Calculated properties

1. initially bare monoclinic ZrO2(-111), then modified (O replaced by 2 F: 0.8 per nm²), recoil ejection of ZrF from the surface, kick along the outward normal to the group ZrF as a whole with ligands that it shared with its neighbours, which has 5 Zr-O, 1 Zr-F and 1 F-Zr bonds to the surface and whose Zr lies 1.15 Å below the highest atom, 1.33 nm² cell at 0 K: r2SCAN molecular dynamics (remark: not checked against measurements; may be off, as the trajectory didn't conserve energy well) estimated outward translational kinetic energy of emitted ZrF₂O far from the surface, given a recoil of 21.11 eV 0.33 eV